Computed values

Stillinger-Weber (force field) predicts that Cd3ZnSe2Te2 in R3m (remark: without LO-TO splitting) has a maximum zone-center phonon frequency (no LO-TO splitting) of 270 cm⁻¹.
PET-OMat-S (machine-learned potential) predicts that V₅Au₇ in C2/m (remark: without LO-TO splitting) has a maximum zone-center phonon frequency (no LO-TO splitting) of 260 cm⁻¹.
MACE-MPA-0 (machine-learned potential) predicts that V2FePd5 in P-4m2 (remark: without LO-TO splitting) has a maximum zone-center phonon frequency (no LO-TO splitting) of 202 cm⁻¹.
HSE06 hybrid DFT predicts that Sr₂Pt₃LiBi₄ in P4̄m2 (remark: without LO-TO splitting) has a maximum zone-center phonon frequency (no LO-TO splitting) of 337 cm⁻¹.
MACE-MPA-0 (machine-learned potential) predicts that ordered PbHgS₀.₅Te₁.₅ in C2/m (remark: without LO-TO splitting) has a maximum zone-center phonon frequency (no LO-TO splitting) of 179 cm⁻¹.
DFT (PBEsol) gives CuCo₅ in Cmmm (remark: without LO-TO splitting) a maximum zone-center phonon frequency (no LO-TO splitting) of 273 cm⁻¹.
SevenNet-0+D3(BJ) (machine-learned potential) gives C₄H₂N₂O₄ in P2₁/c (remark: doubtful: it relaxed to a cell whose proportions differ from the given one's by over 8%; without LO-TO splitting) a maximum zone-center phonon frequency (no LO-TO splitting) of 3106 cm⁻¹.
SevenNet-0 (machine-learned potential) predicts that Sb₅AlN₃As₃ in P3m1 (remark: without LO-TO splitting) has a maximum zone-center phonon frequency (no LO-TO splitting) of 577 cm⁻¹.
MACE-MPA-0+D3(BJ) (machine-learned potential) predicts that CaZn7O8 in P3m1 (remark: without LO-TO splitting) has a maximum zone-center phonon frequency (no LO-TO splitting) of 522 cm⁻¹.
MACE-MPA-0 (machine-learned potential) predicts that Y₂PdSi in P2₁/m (remark: without LO-TO splitting) has a maximum zone-center phonon frequency (no LO-TO splitting) of 238 cm⁻¹.
DFT (PBEsol) gives ordered Ga₀.₅Al₀.₅P in P3m1 (-1% (0001) biaxial strain) (remark: without LO-TO splitting) a maximum zone-center phonon frequency (no LO-TO splitting) of 445 cm⁻¹.
HSE06 hybrid DFT predicts that Sr₂PtGe in R3m (remark: without LO-TO splitting) has a maximum zone-center phonon frequency (no LO-TO splitting) of 190 cm⁻¹.
PET-OMAD-S (machine-learned potential) predicts that Sn₂Ge₅Se₇ in R3̄m (remark: without LO-TO splitting) has a maximum zone-center phonon frequency (no LO-TO splitting) of 178 cm⁻¹.
MACE-MPA-0 (machine-learned potential) predicts that Pb6SnSSe6 in R3m (remark: without LO-TO splitting) has a maximum zone-center phonon frequency (no LO-TO splitting) of 222 cm⁻¹.
HSE06 hybrid DFT predicts that Lu₃Rh₂Pt in P4/mmm (remark: without LO-TO splitting) has a maximum zone-center phonon frequency (no LO-TO splitting) of 153 cm⁻¹.
vdW-DF predicts that NbRuIrCu in Pmmm (remark: without LO-TO splitting) has a maximum zone-center phonon frequency (no LO-TO splitting) of 212 cm⁻¹.
DFT (PBEsol) gives Li₄NiN₂ in Immm (remark: not the ground state; without LO-TO splitting) a maximum zone-center phonon frequency (no LO-TO splitting) of 771 cm⁻¹.
DFT-LDA gives ordered HgTe₀.₅S₀.₅ in P4/mmm (remark: without LO-TO splitting) a maximum zone-center phonon frequency (no LO-TO splitting) of 183 cm⁻¹.
PET-OMat-S (machine-learned potential) gives BaMn₂F₆ in P3̄1m (remark: without LO-TO splitting) a maximum zone-center phonon frequency (no LO-TO splitting) of 393 cm⁻¹.
PET-MAD-S 1.6+D3(BJ) (machine-learned potential) predicts that MgZn2HgS4 in I-4 (remark: without LO-TO splitting) has a maximum zone-center phonon frequency (no LO-TO splitting) of 353 cm⁻¹.
SevenNet-0 (machine-learned potential) gives La₃Au₂Si₄ in C2/m (remark: without LO-TO splitting) a maximum zone-center phonon frequency (no LO-TO splitting) of 398 cm⁻¹.
r2SCAN meta-GGA gives B2 TiRu in Pm-3m (remark: without LO-TO splitting) a maximum zone-center phonon frequency (no LO-TO splitting) of 230 cm⁻¹.
r2SCAN meta-GGA predicts that Ta₆FeBi₂ in P6̄2m (remark: without LO-TO splitting) has a maximum zone-center phonon frequency (no LO-TO splitting) of 242 cm⁻¹.
MACE-MPA-0 (machine-learned potential) predicts that Nb₂Ni₃Si₄ in P3̄m1 (remark: without LO-TO splitting) has a maximum zone-center phonon frequency (no LO-TO splitting) of 326 cm⁻¹.